Computed values

1. wurtzite AlN, point defect H<sub>N</sub>, off-site H (H_i-vacancy-like), q = -1, spin moment 1 μ<sub>B</sub> per defect, n<sub>def</sub> = 1×10²⁰ cm⁻³, direction-averaged, carrier scattering not included: PBEsol (partly with r2SCAN force constants) + T-matrix and Boltzmann transport (remark: the same calculation in r2SCAN missed its lab check on dopants that give free carriers; the defect's scattering is probably a little low; leaves out scattering by the defect's spin or reorientation; the change in the bonds probably reaches beyond the atoms calculated; from a small supercell, whose images affect the defect strongly) lattice thermal conductivity κ<sub>L</sub> at 300 K including only the force-constant perturbation of the defect 102 W m⁻¹ K⁻¹
2. β-Ga2O3 in C2/m, interstitial F, charge -1, no free-carrier scattering, 1e20 defects/cm³, averaged over directions: HSE06 (partly with r2SCAN force constants) + T-matrix and Boltzmann transport (remark: the same calculation in r2SCAN missed its lab check on dopants that give free carriers; the defect's scattering is probably a little low) lattice thermal conductivity at 300 K with a boundary scattering length of 20 nm 5.02 W m⁻¹ K⁻¹, lattice thermal conductivity at 300 K with a boundary scattering length of 100 nm 7.85 W m⁻¹ K⁻¹, lattice thermal conductivity at 300 K with a boundary scattering length of 1000 nm 11.8 W m⁻¹ K⁻¹
3. monoclinic HfO<sub>2</sub> in P2<sub>1</sub>/c, point defect In<sub>Hf</sub>, q = -1, defect density 1×10²⁰ cm⁻³, without phonon-carrier scattering, orientational average: HSE06 (partly with r2SCAN force constants) + T-matrix and Boltzmann transport (remark: the same calculation in r2SCAN missed its lab check on dopants that give free carriers; the host's anharmonic force constants fit less well than usual) κ<sub>lat</sub> at 300 K with the defects modeled as pure mass disorder 12.8 W m⁻¹ K⁻¹
4. 4H-SiC, point defect Fe<sub>i</sub>, 4H phase, 1 × 10^20 cm^-3 of defects with charge +2, ignoring scattering by free carriers, mean over crystal directions: PBEsol (partly with r2SCAN force constants) + T-matrix and Boltzmann transport (remark: the same calculation in r2SCAN missed its lab check on dopants that give free carriers; the defect's scattering is probably a little low) lattice thermal conductivity at 300 K with a boundary scattering length of 20 nm 23.6 W m⁻¹ K⁻¹, lattice thermal conductivity at 300 K with a boundary scattering length of 100 nm 50.8 W m⁻¹ K⁻¹, lattice thermal conductivity at 300 K with a boundary scattering length of 1000 nm 102 W m⁻¹ K⁻¹
5. cubic In<sub>2</sub>O<sub>3</sub>, point defect N<sub>O</sub>, neutral charge state, 1 unpaired electron, defect concentration 1 × 10²⁰ cm⁻³: HSE06 (partly with r2SCAN force constants) + T-matrix and Boltzmann transport (remark: the same calculation in r2SCAN missed its lab check; leaves out scattering by the defect's spin or reorientation) lattice thermal conductivity at 300 K with a boundary scattering length of 20 nm 3.69 W m⁻¹ K⁻¹, lattice thermal conductivity at 300 K with a boundary scattering length of 100 nm 6.00 W m⁻¹ K⁻¹, lattice thermal conductivity at 300 K with a boundary scattering length of 1000 nm 9.83 W m⁻¹ K⁻¹
6. rock salt MgO, V_O, neutral charge state: PBEsol (partly with r2SCAN force constants) + T-matrix and Boltzmann transport (remark: the same calculation in r2SCAN missed its lab check; the change in the bonds probably reaches beyond the atoms calculated; a lower structure may have been missed; this charge state may not be the stable one) lattice heat conductivity for 1 × 10¹⁷ defects per cubic centimetre at 300 K 54.2 W m⁻¹ K⁻¹, lattice component of the thermal conductivity at 300 K with 1 × 10¹⁸ defects per cm³ 54.2 W m⁻¹ K⁻¹, κ<sub>L</sub> at 300 K with 1 × 10¹⁹ defects/cm³ 53.8 W m⁻¹ K⁻¹, κ<sub>L</sub> at 300 K with 1 × 10²⁰ defects/cm³ 50.1 W m⁻¹ K⁻¹, lattice thermal conductivity at 300 K for a defect concentration of 1 × 10²¹ cm⁻³ 34.2 W m⁻¹ K⁻¹
7. cubic diamond (C), point defect As<sub>i</sub>, charge state +2, 1 unpaired electron, free-carrier scattering neglected, defect concentration 1 × 10²⁰ cm⁻³: HSE06 (partly with r2SCAN force constants) + T-matrix and Boltzmann transport (remark: the same calculation in r2SCAN missed its lab check on dopants that give free carriers; leaves out scattering by the defect's spin or reorientation; from a small supercell, whose images affect the defect strongly) lattice thermal conductivity at 300 K with a boundary scattering length of 20 nm 56.3 W m⁻¹ K⁻¹, lattice thermal conductivity at 300 K with a boundary scattering length of 100 nm 128 W m⁻¹ K⁻¹, lattice thermal conductivity at 300 K with a boundary scattering length of 1000 nm 208 W m⁻¹ K⁻¹
8. ZB GaAs, point defect Si<sub>i</sub>, [defect] = 1×10²⁰ cm⁻³, q = +2, ignoring scattering from mobile carriers: HSE06 (partly with r2SCAN force constants) + T-matrix and Boltzmann transport (remark: the same calculation in r2SCAN missed its lab check on dopants that give free carriers; the defect's scattering is probably a little low; from a small supercell, whose images affect the defect strongly) κ<sub>lat</sub> at 300 K with defect-induced IFC changes alone (defect mass set to zero) 30.4 W m⁻¹ K⁻¹
9. GaInZnO<sub>4</sub> in R3m, point defect W<sub>Ga</sub>, ordered approximant, 1e20 defects/cc, each with charge +3, excl. free-carrier scattering, directional avg.: r2SCAN + T-matrix and Boltzmann transport (remark: this method missed its lab check on dopants that give free carriers; the defect's scattering is probably a little low; the real, disordered material conducts heat much less well) lattice thermal conductivity κ<sub>L</sub> at 300 K including only the force-constant perturbation of the defect 19.8 W m⁻¹ K⁻¹
10. AlSb in F-43m, vacancy on Al's site, charge -3, no free-carrier scattering, 1e20 defects/cm³: HSE06 (partly with r2SCAN force constants) + T-matrix and Boltzmann transport (remark: the same calculation in r2SCAN missed its lab check on dopants that give free carriers; the defect's scattering is probably a little low; the change in the bonds probably reaches beyond the atoms calculated; from a small supercell, whose images affect the defect strongly; a lower structure may have been missed; this charge state may not be the stable one) lattice thermal conductivity at 300 K with a boundary scattering length of 20 nm 3.86 W m⁻¹ K⁻¹, lattice thermal conductivity at 300 K with a boundary scattering length of 100 nm 6.87 W m⁻¹ K⁻¹, lattice thermal conductivity at 300 K with a boundary scattering length of 1000 nm 11.3 W m⁻¹ K⁻¹
11. zinc-blende InP in F-43m, Cu on In's site, charge -2, no free-carrier scattering, 1e20 defects/cm³: r2SCAN + T-matrix and Boltzmann transport (remark: this method missed its lab check on dopants that give free carriers; the change in the bonds probably reaches beyond the atoms calculated) κ<sub>lat</sub> at 300 K with the defects modeled as pure mass disorder 43.9 W m⁻¹ K⁻¹
12. diamond cubic Si, V_Si, [defect] = 1×10²⁰ cm⁻³, q = +2, ignoring scattering from mobile carriers: PBEsol (partly with r2SCAN force constants) + T-matrix and Boltzmann transport (remark: the same calculation in r2SCAN missed its lab check on dopants that give free carriers; the change in the bonds probably reaches beyond the atoms calculated; from a small supercell, whose images affect the defect strongly; a lower structure may have been missed; this charge state may not be the stable one; rough, as an atom is too loosely held to be harmonic; sensitive to a small gap between the defect's levels) lattice thermal conductivity at 300 K with a boundary scattering length of 20 nm 10.2 W m⁻¹ K⁻¹, lattice thermal conductivity at 300 K with a boundary scattering length of 100 nm 16.3 W m⁻¹ K⁻¹, lattice thermal conductivity at 300 K with a boundary scattering length of 1000 nm 21.4 W m⁻¹ K⁻¹
13. α-Al2O3 in R-3c, Fe on Al's site, charge +2, 3 unpaired electrons, no free-carrier scattering, 1e20 defects/cm³, averaged over directions: r2SCAN + T-matrix and Boltzmann transport (remark: this method missed its lab check on dopants that give free carriers; the defect's scattering is probably a little low; leaves out scattering by the defect's spin or reorientation) lattice thermal conductivity κ<sub>L</sub> at 300 K including only the force-constant perturbation of the defect 35.6 W m⁻¹ K⁻¹
14. zinc-blende BP in F-43m, interstitial O, neutral, 1e20 defects/cm³: HSE06 (partly with r2SCAN force constants) + T-matrix and Boltzmann transport (remark: the same calculation in r2SCAN missed its lab check; from a small supercell, whose images affect the defect strongly) κ<sub>lat</sub> at 300 K with defect-induced IFC changes alone (defect mass set to zero) 337 W m⁻¹ K⁻¹
15. cubic BAs in F-43m, Sb on B's site, charge +2, no free-carrier scattering, 1e20 defects/cm³: HSE06 (partly with r2SCAN force constants) + T-matrix and Boltzmann transport (remark: the same calculation in r2SCAN missed its lab check on dopants that give free carriers; from a small supercell, whose images affect the defect strongly) lattice thermal conductivity at 300 K with a boundary scattering length of 20 nm 18.7 W m⁻¹ K⁻¹, lattice thermal conductivity at 300 K with a boundary scattering length of 100 nm 48.2 W m⁻¹ K⁻¹, lattice thermal conductivity at 300 K with a boundary scattering length of 1000 nm 90.5 W m⁻¹ K⁻¹